{"formula": "Hg6ZnCdTe8", "sg": "P1", "xc": "PBEsol", "Hg3ZnTe4–Hg3CdTe4 mixing energy (Pc endmembers as reference) [meV atom⁻¹]": 0.469}